Computed values

Compound	Symmetry	Case	Method	Remark	Equilibrium activation energy of diffusion by vacancies, from its most stable site [eV]
Re (rhenium)	P6_3/mmc, No. 194	Ge in solid solution	r²SCAN	this method missed its lab check on differences between solutes	4.63
Os (osmium)	P6_3/mmc, No. 194	Hf in solid solution	PBEsol on r2SCAN geometries	the same calculation in r2SCAN missed its lab check on differences between solutes	6.28